- α-cristobalite SiO2(101) with 4.9 single silanols per nm², N atom (in Cl2H3HfN2; bonded to 2 H, N and Hf) of the adsorbed product of the step O-HfCl3* + N2H4 → O-HfCl2(NHNH2)* + HCl (earlier: HfCl4 binds at O-H and loses Cl as HCl), coverage 0.61 per nm²: r2SCAN ΔSCF on r2SCAN+rVV10 geometries (remark: not checked against measurements; the product may have lower forms) N 1s core-electron binding energy shift (ΔCEBE) relative to N bound to 2 H and N in an isolated N2H4 molecule 0.69 eV, initial-state contribution to the N 1s core-level shift relative to N bonded to 2 H and N in gas-phase N2H4 2.18 eV, relaxation contribution to the N 1s chemical shift, referenced to nitrogen bonded to 2 H and one N in the free N2H4 molecule -1.49 eV
- NH2/NH-terminated a-Si3N4 (4.3 NH2 nm⁻², 4.3 NH nm⁻²), N atom (bonded to 2 C and Mo; 3.1 Å above the adsorbate-free surface's top heavy atom; one of 2 alike) of intact adsorbed Mo(NMe2)4, adsorbate coverage of 0.86 per nm²: PBEsol ΔSCF on r2SCAN+rVV10 geometries (remark: not checked against measurements; one small patch, and a learned potential made the glass; the surface is metastable, as it has a lower form; partly dissociated, with a bond stretched by over 18%; a bond of the surface opens) core-level N 1s binding-energy shift (relative to N bonded to 2 C and Mo in gaseous Mo(NMe2)4) -0.11 eV